First-principles data

The band of the O-H stretch of weakly hydrogen-bonded OH bonded to two Hf (one mode per cell) at the reacting site after the step O-H* + SiMe3(NMe2) → O-SiMe3* + HNMe2 on amorphous HfO2 with 6.7 OH per nm² (1.2 nm² cell) was studied in r²SCAN+rVV10 (remark: such values missed their lab check in r2SCAN+rVV10; one small patch, and a learned potential made the glass; the product may have lower forms), where its vibrational frequency in the harmonic approximation equals 3802 cm^-1 and its harmonic wavenumber after deuteration (H → D) equals 2768 cm^-1. Within r2SCAN, an O atom (bonded to 3 In at 2.04 to 2.14 Å) in amorphous indium gallium oxide with an atomic In:Ga ratio of 3:1 (quenched sample no. 6, free of defects) (remark: such values missed their lab check; a learned potential made the glass) is found to have a ¹⁷O quadrupole coupling C_Q (eQV_zz/h) of 4.99 MHz and a quadrupolar asymmetry parameter η$_{Q}$ of 0.47. monoclinic P21/c Hf$_{0.5}$Zr$_{0.5}$O$_{2}$ (001) sandwiched between O-terminated IrO$_{2}$(100) electrodes under short-circuit conditions (8 cation planes thick, ordered alloy, clamped to the polar phase's lattice, twofold axis a along the polar phase's long axis, rutile IrO2 strained to fit the film, abrupt single-domain model) was studied in RPBE on r²SCAN+rVV10 geometries (remark: not checked against measurements), where its absolute value of the out-of-plane field E$_{z}$ in the film equals 1.3 MV/cm. $\mathrm{Fe_{Si}}$ in TiSi (space group #62) was studied in r2SCAN (remark: not checked against measurements), where its heat of solution of iron (references: bulk Fe and bulk Si) equals 1.79 eV. the gas-phase dissociation Se(NEtMe)2 → Se(NEtMe) + NEtMe was studied in r²SCAN-D4//ωB97X-D3(BJ) (remark: not checked against measurements), where its bond cleavage energy at 0 K equals 1.49 eV. Within HSE06 (partly with r²SCAN force constants) + T-matrix, $\mathrm{Au_{i}}$ in ZB GaAs (charge state +1) (remark: not checked against measurements; the defect's scattering is probably a little low; a charged defect's resonance can depend on the cell's size; rough, as an atom is too loosely held to be harmonic) is found to have a frequency of the lowest phonon-scattering resonance, sharp or broad, determined from scattering phase shifts of 0.98 THz. An O atom (bonded to 2 In, 1 Ga and 1 Zn at 1.90 to 2.27 Å) in amorphous In-Ga-Zn oxide (In:Ga:Zn = 3:2:1) (defect-free, quenched sample 3) was studied in HSE06 on r²SCAN geometries (remark: such values missed their lab check; a learned potential made the glass; the sign means little, as η is near 1), where its ¹⁷O quadrupole coupling C_Q (eQV_zz/h) equals -3.82 MHz. Within HISS, H interstitial in amorphous Ga-Zn-O (Ga:Zn = 1:5) (E$_{F}$ = E$_{CBM}$, μ = ½E(H$_{2}$)) (remark: a learned potential made the glass; not checked against measurements) is found to have a SD over samples of the formation energy at the ground-state site, q = +1 of 0.19 eV. Within r2SCAN, a Zn atom (bonded to 4 O; 3.29 Å from the defect) at an O vacancy (charge +2; the missing O was bonded to 3 Ga and 1 Zn; nearest metals Ga at 2.1 Å, Ga at 2.3 Å, Ga at 2.3 Å, Zn at 2.4 Å and Ga at 3.0 Å) in amorphous In-Ga-Zn-O (In:Ga:Zn = 1:3:2) (remark: such values missed their lab check; a learned potential made the glass) is found to have a ⁶⁷Zn NMR quadrupolar coupling parameter C_Q of 46.9 MHz and a quadrupolar asymmetry parameter η$_{Q}$ of 0.17. $\mathrm{Ca_{Al}}$ in ordered Ga$_{0.25}$Al$_{0.75}$P (space group #215) (alloy with an ordered atomic arrangement) was studied in r2SCAN, where its Bader charge of the Ca atom in charge state -1 equals 1.41 e. Within r²SCAN+rVV10, tetragonal (P4mm) PbZr$_{0.5}$Ti$_{0.5}$O$_{3}$(001) sandwiched between short-circuited Ni(001) electrodes (16 cation planes thick, ending in (Zr,Ti)O2 below and PbO above, ordered alloy, fcc Ni strained to fit the film, single domain, polarized toward the top interface, planes counted from the interface that the polarization points away from) (remark: not checked against measurements) is found to have a LDOS at E$_{F}$ (cation plane 7) of 1.7e-06 per eV per cation, a LDOS at E$_{F}$ (cation plane 8) of 6.3e-07 per eV per cation, a LDOS at E$_{F}$ (cation plane 9) of 1e-06 per eV per cation, a LDOS at E$_{F}$ (cation plane 10) of 5.2e-06 per eV per cation, a LDOS at E$_{F}$ (cation plane 11) of 2.1e-05 per eV per cation and a LDOS at E$_{F}$ (cation plane 12) of 8.8e-05 per eV per cation. Au on W's site in WC (space group P-6m2) was studied in r2SCAN (remark: not checked against measurements), where its heat of solution of gold (references: bulk Au and bulk W) equals 5.62 eV.